First-principles data

Compound  Space group  System  Functional  Result
trigonal Ta2ZrSe6  P-31m  -  r2SCAN+D4  barrier height for layer gliding 2.04 meV Å⁻²; sliding energy barrier (higher value if there are two interlayer gaps) 2.04 meV Å⁻²
orthorhombic Fe3HoGe2  Pnma  -  r²SCAN  mean formation energy of a set of vacancies 1.26 eV
KAuHg  C2/m  neutral K vacancy, K-rich  r²SCAN  E_f 1.6 eV
NaScP2S6  Fdd2  (110) surface  r²SCAN  γ_surf 0.3 J/m2
monoclinic vanadia  C2/m  Zr_V center  r2SCAN+rVV10, against HSE06's band edges  position of the defect's donor level below E_CBM 1.60 eV; defect acceptor level above the valence band edge 1.54 eV; deepest defect energy level (above the VBM or below the CBM, whichever is closer) 1.54 eV; defect-related photoluminescence (PL) peak energy 0.76 eV; defect capture barrier Eb (classical) 0.15 eV
Ta2W3  I4/mmm  -  r²SCAN  K0 268 GPa
orthorhombic VTi2O5  Cmcm  -  r2SCAN+U  E_form -3.0 eV per atom
BaZn2O3  Cmc21  -  r2SCAN+rVV10, averaged at 300 K  mean hole effective mass mh* 2.65 m₀
monoclinic ZnBa2O3  C2/c  O_i center  the study of a defect (r2SCAN, against HSE06's band edges)  defect formation enthalpy at mid-gap EF under the growth conditions most favourable to the defect 1.22 eV; energy to form the interstitial from its elemental reservoir at a mid-gap Fermi level 0.12 eV
baddeleyite-type hafnium dioxide  -  Bi_Hf center  the study of a defect (r2SCAN, along one configuration coordinate)  full width at half height of the defect luminescence band at 300 K 0.67 eV; total Huang-Rhys (HR) factor of the defect centre 12.6
triclinic WTa3Ti2  P-1  (01-1) face  r²SCAN  r2SCAN-calculated energy of nondissociative adsorption of H2O -0.86 eV
orthorhombic Ga3ZnTh2  Fmmm  -  r2SCAN+rVV10  elastic shear modulus 73 GPa; Young's modulus of elasticity 177 GPa
tetragonal Ni2LaP2  I4/mmm  -  GGA-PBEsol  calculated density 7.08 g cm⁻³; energy relative to the most stable decomposition products 14 meV/atom; Fermi-level density of states 0.38 per eV per atom
hexagonal W7VS16  P-6m2  -  HSE06+D3  atomic volume 17 Å^3/atom
orthorhombic Au2Sr  Imma  -  r2SCAN+rVV10  K0 68 GPa
monoclinic NiTa2S6  C2/m  -  r2SCAN+rVV10  atomic volume 19 Å^3/atom